First-principles data

TiW4 (C2/m), (100) surface, 6.4 Å film; PBE; work function 4.38 eV
HfMoN<sub>2</sub>(11-20) slab (P-6m2), film 4.4 angstroms in thickness; r2SCAN; work function 3.90 eV
body-centered cubic Au(111) slab, film 3.7 angstroms in thickness; PBEsol; work function 5.17 eV; vs experimental value: Au (fcc, Fm-3m): work function = 5.31 eV ((111) face)
PdAu(001) slab (P2/m), film 11.5 angstroms in thickness; PBE; work function 5.33 eV